When LaYPtGa [Amm2, No. 38] is calculated with r²SCAN, the field gradient Vzz (Pt) is -33.9 ×10²¹ V/m² and the field gradient's asymmetry (Pt) is 0.79.
When VAsO4 [P21/c, No. 14] is calculated with r2SCAN with spin–orbit coupling, the orbital moments (spins along [0.70 0 1], V) is -0.039 μB.
Experiment gives SrSO4 (celestite, Pnma) a thermal conductivity of 1.88 W/(m K) (single crystal, 273 K, crystal orientation unknown). We ran r²SCAN on SrSO4 [P21/c, No. 14] (temp. 300 K) and found that its lattice thermal conductivity (a) is 2.4 W/(m K), its lattice thermal conductivity (b) is 1.8 W/(m K) and its lattice thermal conductivity (c) is 2.1 W/(m K).
We ran r2SCAN+U shifted to the HSE06 gap on NiMn5O4(BO3)2 [Pmc21] and found that its direct absorption at 589 nm is 10 per μm.
When TiCrAg [P4/nmm, No. 129] is calculated with r2SCAN with spin–orbit coupling, the magnetic anisotropy constant is -0.10 MJ/m³ and the magnetic anisotropy energy is -0.029 meV per magnetic atom.
We ran r²SCAN on Ca2Au2Ga3 [C2/m] and found that its field gradient Vzz (Au) is -9.20 ×10²¹ V/m² and its field gradient's asymmetry (Au) is 0.54.
We ran r²SCAN on La4SnSbN [Cmcm, No. 63] and found that its Curie temperature is 167 K, its mean field temperature is 282 K, its Curie Weiss temperature is 282 K and its magnon bandwidth is 211 meV.
When Ta4FeRh [P4/mcc] is calculated with r2SCAN with spin–orbit coupling, the magnetic anisotropy constant is -8.75 MJ/m³ and the magnetic anisotropy energy is -5.3 meV per magnetic atom.
When TiTaMoCo [F-43m, No. 216] is calculated with r2SCAN with spin–orbit coupling, the magnetic anisotropy constant is 0.041 MJ/m³ and the magnetic anisotropy energy is 0.015 meV per magnetic atom.
We ran r2SCAN+rVV10 on BaCaSnSb2 [Cmc21] and found that its rms displacement along one axis at 298 K (Ba) is 0.123 Å, its rms displacement along one axis at 298 K (Ca) is 0.166 Å, its rms displacement along one axis at 298 K (Sn) is 0.140 Å and its rms displacement along one axis at 298 K (Sb) is 0.137 Å.
We ran r2SCAN with HSE06 band edges on interstitial Ba (Ba_i) in Ruddlesden-Popper Ba2SnO4 (in the growth regime where the defect forms most readily) (remark: further charges may be stable) and found that its formation energy with Fermi level at valence band top (charge +2) is -1.04 eV, its formation energy with Fermi level at valence band top (charge +1) is 3.26 eV and its formation energy with Fermi level at valence band top (charge 0) is 7.61 eV.
When V4GaSn [P4/mmm, No. 123] is calculated with r2SCAN with spin–orbit coupling, the magnetic anisotropy constant is -0.26 MJ/m³ and the magnetic anisotropy energy is -0.037 meV per magnetic atom.
We ran r²SCAN on the 193Ir Mössbauer spectrum of Ni3IrCu2 [Fddd, No. 70] and found that its quadrupole splitting (Ir) is 0.34 mm/s, its field gradient Vzz (Ir) is 1.95 ×10²¹ V/m² and its field gradient's asymmetry (Ir) is 0.97.
We ran r²SCAN on ScPdPtAu [I-4m2, No. 119] and found that its field gradient Vzz (Pt) is 16.6 ×10²¹ V/m², its field gradient's asymmetry (Pt) is 0.00, its field gradient Vzz (Au) is -23.4 ×10²¹ V/m² and its field gradient's asymmetry (Au) is 0.00.
When the 189Os Mössbauer spectrum of Th2OsZn [P21/m, No. 11] is calculated with r²SCAN, the quadrupole coupling (Os) is 17.83 mm/s, the field gradient Vzz (Os) is 25.0 ×10²¹ V/m² and the field gradient's asymmetry (Os) is 0.95.
When Ca4AuBiO [I4mm] is calculated with r2SCAN+rVV10, the field gradient Vzz (Au) is 27.7 ×10²¹ V/m², the field gradient's asymmetry (Au) is 0.00, the quadrupole coupling size (Au) is 366 MHz and the highest NQR line (Au) is 183 MHz.
When CaAuIn [Pnma, No. 62] is calculated with r²SCAN, the field gradient Vzz (Au) is 22.2 ×10²¹ V/m² and the field gradient's asymmetry (Au) is 0.13.
When rhombohedral chromium germanium telluride (0001) with an orthorhombic Nb2B3(010) overlayer is calculated with r2SCAN+rVV10 with HSE06 band edges (remark: this method failed a lab check: a barrier's change between two metals on one substrate), the electron barrier is 0.18 eV and the hole barrier is 0.37 eV.
We ran r²SCAN on MgPtCuAu [Pmmm] and found that its quadrupole coupling size (Au) is 290 MHz and its highest NQR line (Au) is 150 MHz.
We ran r2SCAN with spin–orbit coupling on Sr6ZnRu2O12 [C2/m, No. 12] and found that its magnetic anisotropy constant is 0.063 MJ/m³ and its magnetic anisotropy energy is 0.057 meV per magnetic atom.
When Tl2CrSnBr6 [P-1, No. 2] is calculated with HSE, the calculated least direct gap is 2.06 eV and the calculated band gap with spin-orbit coupling is 2.02 eV.
We ran r2SCAN with HSE06 band edges on C on O's site in BaV8O21 [P-1] (site 2i at 0.32 0.69 0.74, in the growth that favours it most) (remark: further charges may be stable) and found that its formation energy with Fermi level at valence band top (charge +4) is -3.48 eV.
We ran r²SCAN on Gd6OsO12 [R-3, No. 148] and found that its quadrupole coupling size (Os) is 348 MHz and its highest NQR line (Os) is 196 MHz.
We ran r2SCAN with spin–orbit coupling on holes in BaCaGaF7 [P2/c, No. 13] (remark: The holes are so heavy that they may hop rather than move in bands, which the calculation assumes) and found that its Seebeck coefficient at 300 K (doping 1e+18 per cm³) is 743 μV/K, its Seebeck coefficient at 300 K (doping 1e+19 per cm³) is 544 μV/K, its Seebeck coefficient at 300 K (doping 1e+20 per cm³) is 345 μV/K and its Seebeck coefficient at 300 K (doping 1e+21 per cm³) is 141 μV/K.
When the 189Os Mössbauer spectrum of Li3Mg2OsO6 [C2/m, No. 12] is calculated with r²SCAN, the quadrupole coupling (Os) is 2.27 mm/s, the field gradient Vzz (Os) is 3.19 ×10²¹ V/m² and the field gradient's asymmetry (Os) is 0.43.
When a bilayer with platinum disulfide on top of lead iodide is calculated with HSE06 with a spin-orbit shift, the calculated lower sheet's gap is 2.450 eV and the calculated upper sheet's gap is 2.621 eV.
When the 197Au Mössbauer spectrum of AuSn4Se2S [P2/m, No. 10] is calculated with r2SCAN+rVV10, the quadrupole splitting (Au) is -1.49 mm/s, the field gradient Vzz (Au) is -13.1 ×10²¹ V/m² and the field gradient's asymmetry (Au) is 0.69.
We ran r2SCAN with spin–orbit coupling on LuCoSi [Pnma] and found that its magnetic anisotropy constant is 0.31 MJ/m³ and its magnetic anisotropy energy is 0.092 meV per magnetic atom.
We ran r²SCAN on Ba2AuZn4Ge3 [P-4m2, No. 115] and found that its bulk over shear modulus is 3.06.
We ran r²SCAN on RaFeAsO [P4/nmm, No. 129] and found that its mean Bader basin volume (Ra) is 31.8 Å³, its mean Bader basin volume (Fe) is 14.7 Å³, its mean Bader basin volume (As) is 32.3 Å³ and its mean Bader basin volume (O) is 16.5 Å³.
We ran r²SCAN on TiIrAu [C2/m, No. 12] and found that its quadrupole coupling size (Ir) is 302 MHz, its highest NQR line (Ir) is 151 MHz, its field gradient Vzz (Au) is 9.25 ×10²¹ V/m², its field gradient's asymmetry (Au) is 0.77, its quadrupole coupling size (Au) is 122 MHz and its highest NQR line (Au) is 66.9 MHz.
We ran r²SCAN on YbAl2Si2O8 [P-3c1, No. 165] and found that its electrons per atom (filled shells, Yb 4f) is 14.